Simulation summary

We ran r²SCAN on a Zn atom (bonded to 4 O at 1.90 to 2.11 Å) in amorphous InGaZnO4 quenched at 3 K/ps (quenched sample no. 1, free of defects) (remark: such values missed their lab check; a learned potential made the glass) and found that its quadrupole coupling C_Q of ⁶⁷Zn is 25.4 MHz and its field-gradient asymmetry η is 0.66.